Simulation summary

At the r²SCAN shifted to the HSE06 gap level, Cu₃NaK₄F₁₂ (Im3̄m) shows a photovoltaic efficiency limit of a 0.5 μm film from direct optical transitions of 33.5 %.